DFT results

r2SCAN meta-GGA gives C on Si's site next to interstitial H in beta-Si3N4 [P63/m] (charge +1, atom: N with 1 H at 1.01 Å and 2 Si at 1.70 Å, 1.0 Å from the defect) a ground-state partial charge on nitrogen from Bader analysis of -1.99 e and a change in N Bader charge relative to the perfect crystal of 0.32 e.